DFT-r2SCAN gives PtZnF6 (space group P-31c) a rms displacement at 298 K (Zn, c) of 0.086 Å, a rms displacement at 298 K (Zn, perpendicular to c) of 0.091 Å, a rms displacement at 298 K (Pt, c) of 0.072 Å, a rms displacement at 298 K (Pt, perpendicular to c) of 0.077 Å, a rms displacement at 298 K (F, c) of 0.113 Å and a rms displacement at 298 K (F, perpendicular to c) of 0.107 Å.